First-principles data

When CaAg2GeO4 in I-42m is calculated with MACE-MPA-0 (machine-learned potential), the bulk modulus B0 is 69 GPa. When HfIn3N4 in Pm-3m (lattice parameters set to HfTi3N4 values) is calculated with PET-OMAD-S (machine-learned potential), the bulk modulus B0 is 505 GPa.